Simulation summary

Crystal; System; Method; Remark; Result
dissociation of adsorbed CH3C(CH)N into CH3CCH* and N* on Si-terminated Mo3Si(110); -; harmonic transition-state theory on RPBE//rev-vdW-DF2; -; "log10 of the forward rate constant in s⁻¹ (200 °C) -1.0; log10 of the forward rate constant in s⁻¹ (300 °C) 1.5; log10 of the forward rate constant in s⁻¹ (400 °C) 3.3; log10 of the backward rate constant in s⁻¹ (300 °C, per site at unit coverages) 6.9"
surface reaction NH3(ads) → NH2(ads) + H(ads) on Cp-covered Ru(0001) (1.9 Cp nm⁻²); supercell area of 1.59 nm²; harmonic transition-state theory on r²SCAN+rVV10//rev-vdW-DF2; the same calculation in rev-vdW-DF2 missed its lab check on clean surfaces' barriers; "log10 of the forward rate constant in s⁻¹ (200 °C) 3.3; log10 of the forward rate constant in s⁻¹ (300 °C) 5.0; log10 of the forward rate constant in s⁻¹ (400 °C) 6.2; log10 of the backward rate constant in s⁻¹ (300 °C, per site at unit coverages) 0.2"
the reaction SiH(CH3)2* → Si(CH3)2* + H* on Mo(110); -; harmonic transition-state theory on RPBE//rev-vdW-DF2; -; "log10 of the forward rate constant in s⁻¹ (200 °C) 12.3; log10 of the forward rate constant in s⁻¹ (300 °C) 12.6; log10 of the forward rate constant in s⁻¹ (400 °C) 12.7; log10 of the backward rate constant in s⁻¹ (300 °C, per site at unit coverages) 10.8"
on Rh(211), the step Rh(CH3C(O)CHC(CH2)O)(a) → Rh(a) + CH3C(O)CHC(CH2)O(a); -; harmonic transition-state theory on optB88-vdW//rev-vdW-DF2; "the same calculation in rev-vdW-DF2 missed its lab check on barriers; the barrier may be far too high, as the path may not begin at the reactant's lowest pose"; "log10 of the forward rate constant in s⁻¹ (200 °C) 2.1; log10 of the forward rate constant in s⁻¹ (300 °C) 4.0; log10 of the forward rate constant in s⁻¹ (400 °C) 5.4; log10 of the backward rate constant in s⁻¹ (300 °C, per site at unit coverages) 7.1"
reaction Ir(C2H4)2(Cp)* → Ir(cyclo[CCHCHCHCH])(C2H4)2* + H* on Si-terminated IrSi(011) (axes b < a < c); -; harmonic transition-state theory on RPBE//rev-vdW-DF2; "an adsorbed state has a lower form, perhaps behind a barrier; the reactant is unbound in this method, so this means little"; "log10 of the forward rate constant in s⁻¹ (200 °C) 4.4; log10 of the forward rate constant in s⁻¹ (300 °C) 5.8; log10 of the forward rate constant in s⁻¹ (400 °C) 6.8"
reaction Al(CH3CH(CH2)CH3)3Cl* + TiCpCl2* → Al(CH3CH(CH2)CH3)2Cl* + Ti(CH3CH(CH2)CH3)CpCl2* on Al-terminated Al3Ti(110); -; harmonic transition-state theory on optB88-vdW//rev-vdW-DF2; "the same calculation in rev-vdW-DF2 missed its lab check on barriers; further bonds break past the saddle"; "log10 of the forward rate constant in s⁻¹ (200 °C, per site at unit coverages) -6.9; log10 of the forward rate constant in s⁻¹ (300 °C, per site at unit coverages) -3.6; log10 of the forward rate constant in s⁻¹ (400 °C, per site at unit coverages) -1.4; log10 of the backward rate constant in s⁻¹ (300 °C, per site at unit coverages) 1.9"
loss of one H atom from adsorbed CH2NH2 to the Co/Si-terminated CoSi2(110) surface, leaving CHNH2* and H*; -; harmonic transition-state theory on rev-vdW-DF2; this method missed its lab check on barriers; "log10 of the forward rate constant in s⁻¹ (200 °C) 2.8; log10 of the forward rate constant in s⁻¹ (300 °C) 4.6; log10 of the forward rate constant in s⁻¹ (400 °C) 5.9; log10 of the backward rate constant in s⁻¹ (300 °C, per site at unit coverages) 6.5"
CH3C(N)CHO* → CH3C(CH)N* + O* on Cu(111); -; harmonic transition-state theory on RPBE//rev-vdW-DF2; -; "log10 of the forward rate constant in s⁻¹ (200 °C) -11.2; log10 of the forward rate constant in s⁻¹ (300 °C) -7.0; log10 of the forward rate constant in s⁻¹ (400 °C) -4.1; log10 of the backward rate constant in s⁻¹ (300 °C, per site at unit coverages) 4.6"
MoNI3* dissociation to MoI3* and N* on β-Mo2N(001) (Mo/N termination); -; harmonic transition-state theory on RPBE//rev-vdW-DF2; "the program warned about an electronic state; the barrier may be far too high, as the path may not begin at the reactant's lowest pose; only an estimate, as no saddle converged"; "log10 of the forward rate constant in s⁻¹ (200 °C) 1.1; log10 of the forward rate constant in s⁻¹ (300 °C) 3.1; log10 of the forward rate constant in s⁻¹ (400 °C) 4.6"
dissociation of adsorbed CNH2 into CNH* and H* on Al-terminated RuAl(100); -; harmonic transition-state theory on optB88-vdW//rev-vdW-DF2; the same calculation in rev-vdW-DF2 missed its lab check on barriers; "log10 of the forward rate constant in s⁻¹ (200 °C) 5.7; log10 of the forward rate constant in s⁻¹ (300 °C) 7.0; log10 of the forward rate constant in s⁻¹ (400 °C) 7.9; log10 of the backward rate constant in s⁻¹ (300 °C, per site at unit coverages) 1.2"
cyclo[CCCHCHCH](a) → CHCHCHCC(a) step on a NiSi(111) slab with mixed Ni–Si termination; -; harmonic transition-state theory on optB88-vdW//rev-vdW-DF2; "the same calculation in rev-vdW-DF2 missed its lab check on barriers; the surface itself rearranges"; "log10 of the forward rate constant in s⁻¹ (200 °C) -8.8; log10 of the forward rate constant in s⁻¹ (300 °C) -5.0; log10 of the forward rate constant in s⁻¹ (400 °C) -2.4; log10 of the backward rate constant in s⁻¹ (300 °C) 1.0"
reaction Ta(N(CH3)2)3* → Ta(N(CH3)2)2* + N(CH3)2* on N-terminated ε-TaN(10-11); -; harmonic transition-state theory on optB88-vdW//rev-vdW-DF2; the same calculation in rev-vdW-DF2 missed its lab check on barriers; "log10 of the forward rate constant in s⁻¹ (200 °C) 6.9; log10 of the forward rate constant in s⁻¹ (300 °C) 7.9; log10 of the forward rate constant in s⁻¹ (400 °C) 8.6; log10 of the backward rate constant in s⁻¹ (300 °C, per site at unit coverages) 2.9"